Computed values

DFT (r2SCAN) run on orthorhombic lead osmium oxide (PbOs2O6) (Amm2) finished: crystallographic density D_x = 9.47 g cm⁻³, crystal binding energy relative to isolated atoms = 5.14 eV per atom